Simulation summary

formula; case; theory; remark; Arrhenius parameter Ea of molecular desorption at 250 °C [eV]; log10 of the prefactor of molecular desorption in s⁻¹ at 250 °C; common logarithm of k_des in s⁻¹ for the molecularly adsorbed species leaving intact at 150 °C; common logarithm of k_des in s⁻¹ for the molecularly adsorbed species leaving intact at 250 °C; common logarithm of k_des in s⁻¹ for the molecularly adsorbed species leaving intact at 350 °C; common logarithm of k_des in s⁻¹ for the molecularly adsorbed species leaving intact at 450 °C
amorphous SiO2 with 4.1 Si-CH3 per nm²; aniline adsorbed, 1.45 nm² cell; transition-state theory on r²SCAN+rVV10; "not checked against measurements; one patch of a glass that a learned potential made; the slab may have a lower form"; 0.72; 16.9; 8.3; 10.0; 11.1; 11.8